α-cristobalite SiO2(101) with 4.9 single silanols per nm², surface O atom (bonded to Si, and to Fe of the adsorbate; 0.3 Å below the adsorbate-free surface's top heavy atom) beside the adsorbed product of the step O-Fe(C5H5)* + HCOOH → O-Fe(O2CH)* + CpH (earlier: FeCp2 binds at O-H and loses Cp as CpH), coverage 0.61 per nm²; r2SCAN ΔSCF on r2SCAN+rVV10 geometries (remark: its lab check passed, but had no case like this; the product may have lower forms); O 1s core-level shift excluding final-state screening, relative to the same line of the substrate: -1.03 eV
pristine (0001) facet of hexagonal-phase La$_{2}$O$_{3}$, surface O atom (bonded to 3 La, and to C of the adsorbate; 0.5 Å above the adsorbate-free surface's top heavy atom) beside intact adsorbed acetic acid, adsorbed at an areal density of 0.83/nm²; r2SCAN ΔSCF on r2SCAN+rVV10 geometries (remark: its lab check passed, but had no case like this; the substrate's O line converged slowly; at best metastable, as a reacted form is lower); O 1s core-level shift excluding final-state screening, relative to the same line of the substrate: 1.17 eV